Simulation summary

With r2SCAN meta-GGA, we obtain for Y incorporated on the Zr sublattice in ScZrAuZn (space group #99) (1-in-8 replacement) a density of states N(E) averaged over approximately EF ± 0.4 eV of 0.783 states/eV per atom. Calculations on HfSnS2Te2 (space group #8) with rev-vdW-DF2 yield a density of states N(E) averaged over approximately EF ± 0.4 eV of 0.331 states/eV per atom. Calculations on TaTi2SnSe8 (space group #156) with rev-vdW-DF2 yield a density of states N(E) averaged over approximately EF ± 0.4 eV of 0.376 states/eV per atom. With r2SCAN meta-GGA, we obtain for a neutral H interstitial in Eu2SO6 (space group C2/c) (36-atom cell) a density of states N(E) averaged over approximately EF ± 0.4 eV of 0.330 states/eV per atom, a spin polarisation in the vicinity of the Fermi level of 100 %, a total spin magnetic moment of the cell of 49 μ_B and a maximum local spin moment of 6.149 μ_B. Calculations on a neutral Pd vacancy (site 3 of 4) in Pd7Cu4In (space group P-1) (24-atom cell) with r2SCAN meta-GGA (remark: doubtful: the average over energy may be far from the value at the Fermi level itself, and can even change the other way) yield a density of states N(E) averaged over approximately EF ± 0.4 eV of 0.492 states/eV per atom. Calculations on Ga substituting for Ge (site 3 of 7) in Ge7C (space group Pm) (1 in 28) with HSE06 hybrid DFT yield a density of states N(E) averaged over approximately EF ± 0.4 eV of 0.089 states/eV per atom. With r2SCAN meta-GGA, we obtain for the neutral Rh vacancy in Mg2Rh2Si (space group #127) (supercell of 40 atoms) a density of states N(E) averaged over approximately EF ± 0.4 eV of 0.364 states/eV per atom. With r2SCAN meta-GGA, we obtain for the neutral O vacancy (next to 1 Cr, 1 Mn and 1 W) in MnCr2WO8 (space group #65) (supercell of 24 atoms) (remark: not the ground state) a density of states N(E) averaged over approximately EF ± 0.4 eV of 0.068 states/eV per atom, a spin polarisation in the vicinity of the Fermi level of 61.77 %, a total spin magnetic moment of the cell of 18 μ_B and a maximum local spin moment of 3.360 μ_B.